compound  symmetry  case  method  mean Zr 3d5/2 BE (with core hole) [eV]  site-to-site spread in Zr 3d5/2 binding energy (max − min) [eV]
LiZrIr2  P6_3/mmc, No. 194  element: Zr  r2SCAN, with a core hole  178.91  0.00